orthorhombic GaInO₂ (space group Pna2₁); the learned potential PET-MAD, at its own relaxed structure and not DFT's; volume V after geometry optimisation with a machine-learned force field 17.93 Å³ per atom; E_f (MLIP energies, MLIP-relaxed geometries) -1.571 eV per atom; ML-potential decomposition energy (negative if stable, all structures relaxed with the same potential) 124 meV atom⁻¹
monoclinic AlMo₃N₅ (space group C2/m); r2SCAN; maximum local magnetic moment 0.72 Bohr magnetons; saturation magnetisation μ_0M_s 0.00 T; magnitude of the spin polarisation P at the Fermi energy 0.00 %; E(lowest non-FM order) − E(FM) -50.8 meV per magnetic atom
cubic AlFe₇N₂ (space group Fm-3m), double counting: fixed, bands: r2scan, kelvin: 600; r2SCAN+DMFT at 600 K with a fixed double counting; spectral weight on magnetic ions normalised to the total at the poorer edge of the DMFT energy gap, assigned 0 if there is no gap or a broad band sets it 0.00 %; site-averaged persistent magnetic moment μ_Fe in DMFT 1.20 Bohr magnetons
cubic InNiPd₆ (space group Fm-3m); r2SCAN; magnetization M 0.00 μ_B/atom
rhombohedral Ba₂NiO₆Sb (space group R-3m); r2SCAN; shear elastic modulus 36 GPa; Young's modulus 97 GPa
Mg6ZnFe17O31N (space group P1); HSE06; calculated bandgap energy 2.71 eV
Mn3FeNi4 (space group I4/mmm); r2SCAN; shear elastic modulus 67 GPa; Young's modulus 176 GPa
hexagonal Mg₃MoN₄(10-14) surface (space group P-6m2); r2SCAN (remark: may be polar); surface formation energy 1.28 J/m2
tetragonal Pd₅TeV (space group P4/mmm); r2SCAN; shear elastic modulus 48 GPa; Young's modulus 130 GPa
monoclinic As₂CCa₅ (space group P2₁/c); r2SCAN; average volume per atom 25.1 Å³ per atom
monoclinic Bi₃GaTe₆ (space group Cm); r2SCAN+rVV10; ρ 7.07 g/cm^3; energy relative to competing phases 28 meV atom⁻¹; energy of cohesion 2.84 eV per atom; DOS(EF) 0.13 per eV per atom
orthorhombic AuPdV (space group Pmmn), element: Pd; r2SCAN, initial state alone; mean initial-state Pd 3d5/2 core-level binding energy 335.78 eV; span of 3d5/2 core-level energies over all palladium sites without final-state effects 0.00 eV
trigonal Mg₂Sc₂Te₅ (space group P-3m1); r2SCAN+rVV10; magnetization M 0.00 μ_B/atom
B2O2S (space group R-3c); r2SCAN+rVV10; ρ 1.88 g/cm^3; energy relative to competing phases 69 meV atom⁻¹; energy of cohesion 6.09 eV per atom
cubic AlFe₄GeO₈(110) surface (space group P2₁3); r2SCAN; surface formation energy 1.08 J/m2
Mn2Sn2O5 (space group P21/c); r2SCAN+U+rVV10; ρ 5.79 g/cm^3; energy relative to competing phases 57 meV atom⁻¹
monoclinic CmSI (space group P2₁/c); r2SCAN+rVV10; shear elastic modulus 22 GPa; Young's modulus 57 GPa
cubic Fe₂PdRu(210) surface (space group Fm-3m); r2SCAN; surface formation energy 2.46 J/m2
orthorhombic AlCsF₆Mg (space group Imma); r2SCAN; bulk modulus B0 68 GPa
orthorhombic IrPdS₄Zn (space group Imma); the learned potential PET-MAD, at its own relaxed structure and not DFT's; volume V after geometry optimisation with a machine-learned force field 18.09 Å³ per atom; E_f (MLIP energies, MLIP-relaxed geometries) -0.520 eV per atom; ML-potential decomposition energy (negative if stable, all structures relaxed with the same potential) 117 meV atom⁻¹
Sc4ZrN2 (space group R-3m); r2SCAN; E_f -1.19 eV per atom
CaCuSnS2 (space group R-3m); r2SCAN; E_f -0.96 eV per atom
monoclinic As₄Te₄ (space group P2₁/c); r2SCAN+rVV10; magnetization M 0.00 μ_B/atom
monoclinic La₃O₆Y (space group C2/m); derived from the RPA on the volume (on r2SCAN's orbitals); ρ_RPA 6.39 g/cm^3
CaAl2TaS6 (space group P-1); r2SCAN; average volume per atom 21.4 Å³ per atom
monoclinic As₂Ca₂Ni (space group C2/m), spin-unpolarized; r2SCAN; ρ 4.59 g/cm^3; energy of cohesion 3.91 eV per atom; DOS(EF) 0.379 per eV per atom
tetragonal As₂AuCl₂Cu₅Li₆O (space group P4/mmm); r2SCAN; E_f -0.97 eV per atom
monoclinic MoSe₃Y (space group P2₁/c), spin-unpolarized; r2SCAN+rVV10; average volume per atom 20.6 Å³ per atom
Au2O3Se3S (space group P1); r2SCAN+rVV10; E_f -0.56 eV per atom
Ga4As3P (space group P-43m); derived from r2SCAN and from the RPA on formation and cohesion (on r2SCAN's orbitals); abs(ΔEf(RPA) − ΔEf(DFT)) 0.02 eV per atom
hexagonal BeBiLi (space group P6₃mc); r2SCAN+rVV10; bulk modulus B0 51 GPa
YAl3Se6 (space group P1); r2SCAN+rVV10; E_f -1.22 eV per atom